{"compound": "AuCu5Sn4Bi2", "space_group": "Cm", "system": "-1.5% biaxial strain in the (001) plane", "method": "r²SCAN", "density of states within about 0.4 eV of the Fermi energy [states/eV per atom]": 0.361, "average in-plane stress (tensile positive) [GPa]": -2.390}
{"compound": "CuAu-ordered Al0.5In0.5As", "space_group": "P-4m2, tetragonal", "system": "under biaxial strain of +2.4% in the (001) plane, other dimensions fixed", "method": "GGA-PBE", "directional harmonic mean hole mass ⟨1/m_h*⟩⁻¹ [m₀]": 0.086, "energy relative to the unstrained structure [meV/atom]": 11.91, "average in-plane stress (tensile positive) [GPa]": 2.809}
{"compound": "monoclinic CSi2", "space_group": "C2/m, monoclinic", "system": "under biaxial strain of -0.8% in the (100) plane", "method": "MEAM (force field)", "energy relative to the unstrained structure [meV/atom]": 1.377, "average in-plane stress (tensile positive) [GPa]": -2.087}
{"compound": "monoclinic InAg9AuSb", "space_group": "Pm, monoclinic", "method": "vdW-DF-cx", "cell volume per atom [Å3/atom]": 18.1}
{"compound": "tetragonal ZnCuO2", "space_group": "P4/nmm, tetragonal", "method": "GGA-PBEsol", "theoretical VBM–CBM gap [eV]": 0.00}
{"compound": "Li2TaNbO6", "space_group": "C2", "system": "+3.6% uniaxial strain along [010]", "method": "GGA-PBEsol", "cell volume per atom [Å3/atom]": 12.3}
{"compound": "trigonal PbGe2C3", "space_group": "P3m1, trigonal", "method": "GGA-PBEsol", "directional harmonic mean hole mass ⟨1/m_h*⟩⁻¹ [m₀]": 0.253, "shear modulus (VRH average) [GPa]": 104.2, "Young's modulus E in the Hill approximation [GPa]": 252.5, "elastic stiffness coefficient c11 [GPa]": 297.6, "elastic stiffness coefficient c12 [GPa]": 71.82}
{"compound": "monoclinic PdPtSi2", "space_group": "Cc, monoclinic", "method": "r²SCAN", "density of states within about 0.4 eV of the Fermi energy [states/eV per atom]": 0.243}